Calculated properties

F_O in a-InGaZnO4, O site, first coordination shell in the undefected structure: 2 Ga (1.84, 1.88 Å) + 1 Zn (2.03 Å) by r2SCAN meta-GGA (remark: a learned potential made the glass; not checked against measurements; one site in one model) → reaction energy for filling the oxygen vacancy with ½F2 (charge state 0 → +1, Fermi level at the CBM, negative if favorable) -4.49 eV, reaction energy for filling the oxygen vacancy with ½F2 (charge state +2 → +1, Fermi level at the CBM, negative if favorable) -4.24 eV